Simulation summary

HSE gives the (110) surface of V2CoPd [P4/mmm] (7.4 Å film) a calculated energy band gap of 0.00 eV. HSE gives the (10-11) Au6Zn8Ga surface [R-3, rhombohedral] (11.9 Å thick film) a calculated energy band gap of 0.00 eV. r2SCAN+SOC predicts that the (10-11) Mg4Au2In surface [R-3m, rhombohedral] (11.9 Å thick film) has a calculated energy band gap of 0.00 eV. HSE12 gives ordered AgSnSi0.5Ge0.5Se4 [C2, monoclinic] a calculated energy band gap of 0.00 eV. HISS gives the (110) surface of NbIr8 [I4/mmm] (5.8 Å film) a calculated energy band gap of 0.00 eV. rMS-RPBEl gives the (100) surface of VIr5 [Cmmm] (7.6 Å film) a calculated energy band gap of 0.00 eV. PBEsol+DMFT gives CoNiIn12 [I4/mmm] a calculated energy band gap of 0.00 eV. r²SCAN gives the (10-10) Nb2V3Fe surface [P6_3/mmc, hexagonal] (4.3 Å thick film) a calculated energy band gap of 0.00 eV.